Calculated properties

an O vacancy with added H near the interface of amorphous Al2O3 on amorphous InGa3Zn2O8, 1.2 Å into the amorphous Al2O3 from interface 1
functional: r2SCAN
remark: one site in one model; a nearby site is lower; a lower state of another sort isn't counted; includes a wider rearrangement of the stack; a lower structure may be missing; the passivant doesn't stay bonded at the defect; its depth differs with its charge; not checked against measurements
E_b (positive if bound) vs. interstitial H 4.1 Å into amorphous Al2O3, E_F at the valence band maximum of amorphous InGa3Zn2O8: 0.24 eV
E_bind (> 0 if bound) relative to interstitial H 4.1 Å into amorphous Al2O3, E_F at mid-gap (a-InGa3Zn2O8): 0.24 eV
H binding energy relative to interstitial H 4.1 Å into a-Al2O3, positive if bound, E_F at the CBM of a-InGa3Zn2O8: 0.24 eV